Simulation summary

We ran r²SCAN+rVV10 on the (010) facet of pyroxene-type BiGaO3 and found that its surface energy is 0.8 J m⁻².
When MgCd2S3 (Cmc21) is calculated with r²SCANh (remark: without LO-TO splitting), the highest-frequency Γ mode without LO–TO splitting is 342 cm^-1.
When Gd3AsO7 (Pnma) is calculated with HSE06, the theoretical band gap is 4.5 eV.
When Ag2Al2Te3Se (C2, No. 5) is calculated with HSE06, the frequency of the highest optical mode at Γ calculated with the HSE06 hybrid functional, neglecting LO–TO splitting is 342 cm^-1, the maximum IR mode intensity calculated with HSE06 is 529 km/mol per formula unit, the volume-normalized sum of all IR mode intensities calculated with HSE06 is 7.87 km/mol per Å³ and the fraction of the total IR intensity in the strongest line (HSE06) is 29 %.
When Ti2GaN (P63/mmc) is calculated with r²SCAN+rVV10, the total magnetic moment per atom is 0.0 Bohr magnetons per atom.
When Gd7Ni2Te2 (Imm2) is calculated with Boltzmann equation in r²SCAN, the Wigner coherence term as a fraction of the total lattice thermal conductivity at 300 K (r2SCAN, Boltzmann transport) is 7.51 % and the r2SCAN Boltzmann-equation mean phonon linewidth relative to frequency at 300 K is 1.56 %.
When the (2-1-16) facet of TbAg3Te3 (R-3, No. 148) is calculated with r²SCAN+rVV10, the surface energy is 0.5 J m⁻².
We ran r2SCAN on Cd3BeTe4 (I-42m, No. 121) (temperature: 300) and found that its lattice thermal conductivity along the most conductive direction at 300 K (BTE, r2SCAN) is 4.59 W m-1 K-1, its isotopically pure average lattice thermal conductivity at 300 K (r2SCAN, BTE) is 4.42 W m-1 K-1, its τ_4ph⁻¹/τ_tot⁻¹ for heat-carrying modes (r2SCAN-BTE, T = 300 K) is 19.9 %, its phonon MFP at 50% of cumulative κ_L at 300 K from the Boltzmann transport equation with r2SCAN is 105.5 nm, its r2SCAN-BTE κ_l ∥ a at 300 K is 4.59 W m-1 K-1 and its r2SCAN lattice thermal conductivity κ_L in the b direction at 300 K from the phonon Boltzmann equation is 4.59 W m-1 K-1.
When L21 Cu2HfAl is calculated with r2SCAN, the G-modulus is 59 GPa and the Young's modulus is 155 GPa.
We ran r2SCAN on the (114) facet of TaMn3Ni12 (P4/mmm, No. 123) and found that its vacuum work function is 4.7 eV.
When Sn3(PO4)2 (P21/c) is calculated with r2SCAN, the phonon MFP at 50% of cumulative κ_L at 300 K from the Boltzmann transport equation with r2SCAN is 8.9 nm and the τ_4ph⁻¹/τ_tot⁻¹ for heat-carrying modes (r2SCAN-BTE, T = 300 K) is 25.4 %.
We ran r²SCAN+rVV10 on Ca2ZnP2 (Cmc21, No. 36) and found that its average volume per atom is 22 Å³/atom.
When Fe3AlH (Pm-3m, No. 221) is calculated with r2SCAN, the formation energy per atom is -0.1 eV per atom.
We ran r²SCANh, of the electrons alone, at long wavelengths on Ge2SiS6 (Ibam, No. 72) and found that its n_max − n_min is 0.061 and its n is 2.245.
When Er3Ni2Ga4 (C2/m, No. 12) is calculated with r2SCAN (remark: 4f moments left out), the total magnetic moment per atom is 0.0 Bohr magnetons per atom.
When Cu2InGaS4 (I-4, No. 82) is calculated with TASK, the theoretical band gap is 1.4 eV.